First-principles data

compound; space group; system; functional; remark; result
δ-AuSn; #194; (10-10) biaxial strain, ε = +3%; SCAN; -; "DOS within ~0.2 eV of EF 0.331 states/eV per atom; average vF 11.25 10⁵ m/s"
Mg-Zn compound MgZn; #166; under 5 GPa; DFT-LDA; -; "DOS within ~0.2 eV of EF 0.344 states/eV per atom; average vF 12.06 10⁵ m/s; enthalpy relative to the CsCl-type phase 113.3 meV per atom"
Ni-Cu-Al compound NiCu2Al; #166; -; TPSS; -; "DOS within ~0.2 eV of EF 0.602 states/eV per atom; average vF 4.426 10⁵ m/s"
rhombohedral Sb; #166; uniaxial [11-20] strain of +1%, laterally clamped; GGA-PBEsol; doubtful; DOS within ~0.2 eV of EF 0.080 states/eV per atom
Rh-Co compound RhCo7; #12; uniaxially strained by +1% along [001]; GGA-PBEsol; -; "DOS within ~0.2 eV of EF 1.238 states/eV per atom; spin polarisation in the vicinity of the Fermi level -59.82 %; maximum local spin moment 1.735 Bohr magnetons; strain energy per atom 1.015 meV per atom; uniaxial stress (tension positive) 2.974 GPa"
La2FeScO6; P4/mmm; at 20 GPa; GGA-PBEsol; -; "DOS within ~0.2 eV of EF 0.325 states/eV per atom; spin polarisation in the vicinity of the Fermi level -79.74 %"
Ru-Co-Al compound Ru3CoAl6; #156; -; GGA-PBE; -; DOS within ~0.2 eV of EF 0.506 states/eV per atom
platinum palladium nickel silicide PtPd2NiSi2; #115; (100) biaxial strain, ε = -1.5%; GGA-PBEsol; -; "DOS within ~0.2 eV of EF 0.461 states/eV per atom; strain energy per atom 5.562 meV per atom; avg. in-plane stress (+ = tension) -4.411 GPa"
barium iron molybdenum selenide Ba2FeMoSe6; #87; under 6 GPa; DFT-LDA; doubtful; "DOS within ~0.2 eV of EF 0.627 states/eV per atom; spin polarisation in the vicinity of the Fermi level -54.19 %; maximum local spin moment 2.154 Bohr magnetons"
Cu-Sn-Ag compound Cu2SnAg; #187; -; GGA-PBE; -; "DOS within ~0.2 eV of EF 0.440 states/eV per atom; average vF 8.696 10⁵ m/s; polarization-averaged intraband plasma energy 7.821 eV; in-plane Drude plasma frequency 7.882 eV; Drude ħω_p (c-axis component) 7.696 eV; ρ × λ (directional average) 8.231 10⁻¹⁶ Ω m²"
HfW2N3; P-3m1; on the lattice of HfNb2N3; r²SCAN; -; DOS within ~0.2 eV of EF 0.435 states/eV per atom
ruthenium platinum nickel silicide RuPt2Ni3Si3; #38; -; GGA-PBEsol; -; DOS within ~0.2 eV of EF 0.457 states/eV per atom
Si2C3; #166; -; r²SCAN; -; DOS within ~0.2 eV of EF 0.184 states/eV per atom
molybdenum zirconium vanadium silicide MoZrV2Si4; #25; constrained to the HfZrV2Si4 lattice; GGA-PBE; -; DOS within ~0.2 eV of EF 0.748 states/eV per atom
CuSbSe2; #160; -; AM05; -; "DOS within ~0.2 eV of EF 0.452 states/eV per atom; average vF 3.651 10⁵ m/s"
NbTa3; P4/mmm; on the lattice of NbMo3; GGA-PBE; -; "DOS within ~0.2 eV of EF 1.164 states/eV per atom; average vF 5.983 10⁵ m/s"
Ruddlesden-Popper Ba2RuO4; -; uniaxially strained by -1% along [100]; GGA-PBEsol; -; "DOS within ~0.2 eV of EF 0.554 states/eV per atom; strain energy per atom 0.377 meV per atom; uniaxial stress (tension positive) -1.003 GPa"
ruthenium tantalum oxide RuTaO4; #65; -; AM05; -; DOS within ~0.2 eV of EF 0.612 states/eV per atom
Au-Ag compound Au2Ag; #194; constrained to the Au2In lattice; GGA-PBEsol; -; DOS within ~0.2 eV of EF 0.275 states/eV per atom
barium molybdenum sulfide BaMoS3; #194; -; DFT-LDA; -; "DOS within ~0.2 eV of EF 0.501 states/eV per atom; spin polarisation in the vicinity of the Fermi level 53.06 %; maximum local spin moment 1.011 Bohr magnetons"
Pt-Al compound Pt2Al3; #164; -; revPBE; -; DOS within ~0.2 eV of EF 0.175 states/eV per atom
AuIn2; R3m; -; PW91; -; "DOS within ~0.2 eV of EF 0.441 states/eV per atom; average vF 10.57 10⁵ m/s"
GeSi3C4; #6; -; GFN1-xTB (tight binding); -; DOS within ~0.2 eV of EF 0.353 states/eV per atom
La-Li compound LaLi; #221; -; DFT-LDA; -; "DOS within ~0.2 eV of EF 1.469 states/eV per atom; average vF 3.928 10⁵ m/s"
Ti-Co compound TiCo; #187; -; GGA-PBEsol; -; "DOS within ~0.2 eV of EF 1.361 states/eV per atom; average vF 2.226 10⁵ m/s"
magnesium copper oxide Mg2CuO3; #164; -; GGA-PBEsol; -; "DOS within ~0.2 eV of EF 0.670 states/eV per atom; spin polarisation in the vicinity of the Fermi level -99.99 %; maximum local spin moment 0.607 Bohr magnetons"
Sr2Hg4TlIn; R-3m; -; LAK; -; DOS within ~0.2 eV of EF 0.469 states/eV per atom
palladium platinum nickel silicide PdPtNi2Si4; #6; uniaxially strained by +1.5% along [010]; SCAN; -; DOS within ~0.2 eV of EF 0.244 states/eV per atom
Ru-Co-Cu-Al compound Ru2Co2CuAl3; #10; (001) biaxial strain, ε = +1.5%; DFT-LDA; -; DOS within ~0.2 eV of EF 1.021 states/eV per atom
CdSnSe2; P4mm; -; r²SCAN; -; DOS within ~0.2 eV of EF 0.126 states/eV per atom
cadmium indium hafnium oxide CdIn2HfO6; #187; -; r²SCAN; -; DOS within ~0.2 eV of EF 0.105 states/eV per atom
Ca2SnPBr3; #123; uniaxially strained by -0.75% along [100]; GGA-PBEsol; -; "DOS within ~0.2 eV of EF 0.106 states/eV per atom; strain energy per atom 0.494 meV per atom; uniaxial stress (tension positive) -0.715 GPa"